Mg5TeSe4 [I4/mmm], (114) surface | r2SCAN | surface energy: 0.44 J/m²
rhombohedral ordered MgTe0.2Se0.6S0.2(10-14) slab [No. 160] | r2SCAN+rVV10 | surface energy: 0.66 J/m²
L12 Pt3Sn [Pm-3m], (221) surface | r2SCAN | surface energy: 1.51 J/m²
monoclinic SnHgCu2TeSe3(100) slab [No. 8] | r2SCAN+rVV10 | surface energy: 0.47 J/m²
rhombohedral TlSbO3(01-15) slab [No. 160] | r2SCAN+rVV10 | surface energy: 1.01 J/m²
monoclinic titanium(II) oxide(20-1) slab | r2SCAN | surface energy: 1.39 J/m²
Sr4Ti4Ge5O22 [P21/c], (10-1) surface | r2SCAN | surface energy: 1.10 J/m²
rhombohedral Pd7BaClF15(11-23) slab [No. 146] | r2SCAN (remark: may be polar) | surface energy: 0.55 J/m²
monoclinic ordered In0.25Ga0.75Te(20-1) slab [No. 6] | r2SCAN+rVV10 | surface energy: 0.12 J/m²
orthorhombic CuSrGe(101) slab [No. 62] | r2SCAN | surface energy: 0.56 J/m²
monoclinic Cd3MgGeS6(001) slab [No. 9] | r2SCAN (remark: may be polar) | surface energy: 0.49 J/m²
trigonal Be2ZnN2(01-11) slab [No. 164] | r2SCAN | surface energy: 0.83 J/m²
hexagonal PdMgEr(21-30) slab [No. 189] | r2SCAN | surface energy: 1.15 J/m²
Hf2Zr6N [P-3m1], (01-18) surface | r2SCAN | surface energy: 1.89 J/m²
Zr2TiVN4 [R-3m], (01-15) surface | r2SCAN | surface energy: 1.88 J/m²
hexagonal tantalum oxide triiodide (TaOI3) [No. 193], (11-20) surface plane | r2SCAN+rVV10 | surface energy: 0.11 J/m²
Ni20GaGe2B6 [Fm-3m], (110) surface, no spin | r2SCAN | surface energy: 2.32 J/m²
TaNbC [P3m1], (01-11) surface | r2SCAN | surface energy: 2.58 J/m²
V6MoS14 [P63/m], (0001) surface | r2SCAN+D4 | surface energy: 0.16 J/m²
hexagonal Zn3Mg4O7(41-50) slab [No. 173] | r2SCAN | surface energy: 1.36 J/m²
Sc3HfOs8 [P3m1], (01-11) surface | r2SCAN | surface energy: 2.63 J/m²
cubic nickel monogermanide (NiGe) [No. 198], (210) surface plane, without spin polarization | r2SCAN | surface energy: 0.57 J/m²
hexagonal Hf3Li2N4(0001) slab [No. 194] | r2SCAN | surface energy: 0.42 J/m²
NiAs-type SnPt(10-10) slab | r2SCAN | surface energy: 1.03 J/m²
monoclinic OsIrSbTeSeS(102) slab [No. 4] | r2SCAN+rVV10 | surface energy: 1.35 J/m²
trigonal Zn7CuLi24P4(10-10) slab [No. 156] | PBEsol (remark: perhaps lowered by a distortion) | surface energy: 0.81 J/m²
orthorhombic Sn3Ca4Sr5Na2O4(001) slab [No. 65] | r2SCAN+rVV10 | surface energy: 0.91 J/m²
CuHgBeAlTe4 [P2221], (011) surface | r2SCAN+rVV10 | surface energy: 0.44 J/m²
monoclinic SnMgK2(100) slab [No. 11] | r2SCAN | surface energy: 0.28 J/m²
tetragonal W3Si4As2(001) slab [No. 139] | r2SCAN+rVV10 | surface energy: 0.36 J/m²
hexagonal In2Ni3Sr(20-21) slab [No. 191], without spin polarization | r2SCAN | surface energy: 1.15 J/m²
CsLa27As26 [Pm-3m], (110) surface | r2SCAN+rVV10 (remark: perhaps lowered by a distortion) | surface energy: 0.83 J/m²